1. Fe3AlO6 (Pna21): r2SCAN+U ρ 4.71 g/cc, energy above the convex hull of competing phases 39 meV atom⁻¹
2. zircon-type holmium chromate: r2SCAN+U ρ 6.01 g/cc, energy above the convex hull of competing phases -14 meV atom⁻¹